Calculated properties

formula & space group & theory & maximum niobium-93 nuclear quadrupole resonance (NQR) line frequency [MHz] \\
\hline
tetragonal Nb2ThSi2C & P4/mmm & r2SCAN+rVV10 & 21.95 \\